Calculated properties

Q: What does r²SCAN give for an Al substitutional on Hf (AlHf) in HfO2 in P42/nmc?
A: The magnitude of the Al displacement from its lattice site for defect charge +1 is 0.29 Å.